DFT results

RPBE predicts that S substituting for Si at the Σ9 (221)[1-10] symmetric tilt grain boundary in fluorite CoSi2 (0.79 solute atoms per nm²) (remark: not checked against measurements) has a segregation energy relative to the equivalent site in bulk CoSi2 (negative if bound), most stable site of -0.75 eV.